Computed values

Compound	Method	Distance to the nearest Ag atom (at its lowest site) [Å]	Height above the clean surface's outermost atom (at its lowest site) [Å]	Bader charge (at its lowest site) [e]	Magnitude of its Hirshfeld spin moment (at its lowest site) [μB]
single O atom adsorbed on Ag(100)	r2SCAN+rVV10	2.22	0.71	-1.02	0.00